Calculated properties

Task: estimate the r2SCAN+rVV10 result for AlSnS₂ (space group P3m1).
Answer: absorption of a small sphere in water (400 to 700 nm) 25 μm²/μm³ and absorption of a small sphere in water (700 to 1350 nm) 7.4 μm²/μm³